{"compound": "low-cristobalite SiO2(101) (single-silanol coverage: 4.9 nm⁻²)", "system": "band of the bend of OH bonded to Hf and Si (one mode per cell) at the reacting site before the step O-HfCl3* + H2O2 → O-HfCl2(OOH)* + HCl (earlier: HfCl4 binds at O-H and loses Cl as HCl), 1.6 nm² cell", "method": "DFT (PBEsol)", "remark": "not checked against measurements; rough, from few k-points", "IR intensity per cell summed over both in-plane directions [km/mol]": 110}